Calculated properties

| crystal | space group | case | functional | remark | result |
|---|---|---|---|---|---|
| HfZr2N3 | Immm | (001) surface plane, d_slab = 9.7 Å | PBE | - | D(E) averaged from about 0.2 eV below to about 0.2 eV above EF 0.409 states/eV per atom |
| In (indium) | - | (001) surface slab, t ≈ 13 Å, outermost In atoms replaced with Mo | PBE | doubtful | D(E) averaged from about 0.2 eV below to about 0.2 eV above EF 0.806 states/eV per atom |
| Li3Cd | Fm-3m | - | PBE | - | D(E) averaged from about 0.2 eV below to about 0.2 eV above EF 0.445 states/eV per atom; average electron speed at the Fermi level 7.858 10⁵ m/s |
| TaW6 | C2/m | - | LDA | - | D(E) averaged from about 0.2 eV below to about 0.2 eV above EF 0.396 states/eV per atom |
| Ta (tantalum) | - | (111) surface slab, ~10 Å thick | LDA | - | D(E) averaged from about 0.2 eV below to about 0.2 eV above EF 1.152 states/eV per atom |
| Zr2N | P42/mnm | (100) surface, 10.7 Å film | r2SCAN | - | D(E) averaged from about 0.2 eV below to about 0.2 eV above EF 0.772 states/eV per atom |
| Co2NiSi6 | Immm | (100) surface plane, d_slab = 5.7 Å | PBE | - | D(E) averaged from about 0.2 eV below to about 0.2 eV above EF 0.508 states/eV per atom |
| Ta3CN2 | Amm2 | (010) surface plane, d_slab = 4.6 Å | WC | - | D(E) averaged from about 0.2 eV below to about 0.2 eV above EF 1.004 states/eV per atom |
| orthorhombic NiGe | Pnma | - | WC | - | D(E) averaged from about 0.2 eV below to about 0.2 eV above EF 0.305 states/eV per atom |
| HfCuGe | I4/mmm | (001) surface plane, d_slab = 13.3 Å | PBEsol | - | D(E) averaged from about 0.2 eV below to about 0.2 eV above EF 0.441 states/eV per atom |
| HfTa2Si6 | C222 | (001) surface, 6.6 Å film | r2SCAN | - | D(E) averaged from about 0.2 eV below to about 0.2 eV above EF 0.747 states/eV per atom |
| GeSi2C2Sn | Cm | (010) surface plane, d_slab = 5.2 Å | r2SCAN | - | D(E) averaged from about 0.2 eV below to about 0.2 eV above EF 0.347 states/eV per atom |